An O atom (bonded to 4 In; 3.45 Å from the defect) at an O vacancy holding one H (charge +1; as H on metal; the missing O was bonded to 2 In and 2 Zn; nearest metals Zn at 2.0 Å, Zn at 2.0 Å, In at 2.1 Å, Zn at 3.2 Å and Ga at 3.3 Å) in amorphous InGaZnO4 (cooled at 270 K/ps) was studied in r2SCAN (remark: such values missed their lab check; a learned potential made the glass; includes a lasting rearrangement of the glass), where its quadrupole coupling C_Q of ¹⁷O equals 2.16 MHz and its field-gradient asymmetry η equals 0.29. Within r2SCAN, an O atom (bonded to 4 Ga; 3.29 Å from the defect) at an O vacancy holding one H (charge -1; as H on metal; the missing O was bonded to 3 Ga; nearest metals Ga at 1.8 Å, Ga at 1.9 Å, Ga at 2.4 Å, Ga at 3.3 Å and Ga at 3.6 Å) in amorphous Ga2O3 (remark: such values missed their lab check; a learned potential made the glass; metals trap two of the electrons, and in HSE06 such forms are almost never as stable as charge +1; the sign means little, as η is near 1) is found to have a quadrupole coupling C_Q of ¹⁷O of 2.79 MHz and a field-gradient asymmetry η of 0.93.